Computed values

Task: estimate the r²SCAN+rVV10 result for the NaAsN<sub>2</sub> (111) surface [I-42d, No. 122] (remark: may be polar).
Answer: surface energy 1.49 J/m²

Q: What does GGA-PBEsol give for K2MgSb [P4/nmm] (wavelength: 555, thickness: 200)?
A: The least plasma energy over polarisations is 1.06 eV, the ratio of the second-greatest to the greatest of the three principal plasma energies is 1, the width of the clear window above the lowest plasmon is 0.00 eV, the reflectance at 555 nm is 23 %, the plasmonic quality −ε1/ε2 at 555 nm is 0.00 and the lightness L* is 56.

Task: estimate the r²SCAN+rVV10 result for TlSrSn<sub>2</sub>O<sub>6</sub> [Fm-3m, No. 225].
Answer: net magnetic moment 0.00 μB per atom

Q: What does perturbation theory (r²SCAN) give for NaMo<sub>2</sub>O<sub>4</sub> [P-1, No. 2] (temperature: 900, bands: hse06, carriers: electrons, doping: 19)?
A: The electronic permittivity, as AMSET was given it is 15.8.

Q: What does r²SCAN+U give for the YNi<sub>2</sub>InO<sub>7</sub> (100) surface [P4<sub>1</sub>22, No. 91] (no spin) (remark: may be polar)?
A: The surface energy is 1.70 J/m².

Q: What does r²SCAN give for CdZnGe<sub>2</sub>As<sub>4</sub> [I-4, No. 82]?
A: The lattice thermal conductivity along a at 300 K by the Boltzmann equation in r2SCAN is 10.10 W/(m K), the lattice thermal conductivity along b at 300 K by the Boltzmann equation in r2SCAN is 10.10 W/(m K), the lattice thermal conductivity along c at 300 K by the Boltzmann equation in r2SCAN is 10.34 W/(m K), the free path beyond which half of the heat is carried at 300 K by the Boltzmann equation in r2SCAN is 229.7 nm, the mean lattice thermal conductivity with one isotope of each element at 300 K by the Boltzmann equation in r2SCAN is 10.36 W/(m K) and the share of the heat-carrying phonons' scattering that is by four-phonon collisions at 300 K by the Boltzmann equation in r2SCAN is 9.7 %.

Q: What does r²SCAN give for VRu2Rh8Ir [I4/mmm]?
A: The width of the hyperbolic range of photon energy is 0.00 eV, the chroma C* is 2, the lightness L* is 91, the redness a* is 0.00, the yellowness b* is 2 and the least plasma energy over polarisations is 4.59 eV.

Q: What does r²SCAN+rVV10 give for the Bi<sub>2</sub>CuI<sub>7</sub> (001) surface [P1, No. 1]?
A: The surface energy is 0.15 J/m².

Task: estimate the r²SCAN result for the Hf<sub>2</sub>TiNb<sub>3</sub>O<sub>9</sub>N<sub>3</sub> (301) surface [P2<sub>1</sub>, No. 4].
Answer: surface energy 1.52 J/m²

Task: estimate the HSE result for Lu<sub>3</sub>ScO<sub>6</sub> [Ia-3, No. 206].
Answer: calculated least direct gap 5.41 eV

Q: What does r²SCAN give for TaReP<sub>2</sub> [P-6m2, No. 187]?
A: The shear modulus is 118 GPa and the Young's modulus is 302 GPa.

Q: What does r²SCAN+rVV10 give for TlIn<sub>3</sub>Te<sub>3</sub> [Pnnm, No. 58]?
A: The volume is 32.6 Å³ per atom.

Q: What does HSE06 with spin-orbit coupling where it matters, at 300 K give for SrZnO<sub>2</sub> (strontium zinc oxide) [I-4m2, No. 119]?
A: The density-of-states mass of the electrons in HSE06 is 0.35 mₑ.

Q: What does r²SCAN, for the best-conducting or the mean polarisation give for Ca<sub>3</sub>FeSb [Pm-3m, No. 221] (remark: above a zero of ε1 at 0.88 eV that is too damped to count)?
A: The energy of the lowest plasmon for the best-conducting or the mean polarisation is 11.12 eV.

Q: What does r²SCAN+rVV10 give for Os2AgB3 [P-3m1]?
A: The volume is 10.8 Å³ per atom.

Task: estimate the r²SCAN+rVV10 result for Be<sub>2</sub>SeS [I-42d, No. 122].
Answer: net magnetic moment 0.00 μB per atom